MgCdZn2Ge2O8 [Imm2] / DFT (PBEsol) / mixing enthalpy with respect to Imma CdZnGeO4 and Imma MgZnGeO4: 9.857 meV per atom